DFT results

At the rev-vdW-DF2 level, the band of the symmetric C-H stretch of CH3 bonded to N (3 modes per cell) at the reacting site after the step Si-H* + Hf(NEtMe)4 → Si-Hf(NEtMe)3* + HNEtMe on Si(100)-(2×1), with one H on each dimer atom (1.2 nm² cell) (remark: the product may have lower forms) shows an intensity-weighted band center in the harmonic approximation of 2868 cm-1.

At the r²SCAN+rVV10 level, the band of the rock of CH3 bonded to Si (the highest in wavenumber of 4 such; one mode per cell) at the reacting site after the step O-H* + SiMe3Cl → O-SiMe2Cl* + CH4 on α-cristobalite SiO2(101) slab bearing 4.9 single silanols (≡Si-OH) per square nanometer of surface (cell covering 1.6 square nanometres) (remark: such values missed their lab check in r2SCAN+rVV10; the product may have lower forms) shows an ω_harm of 868 cm-1.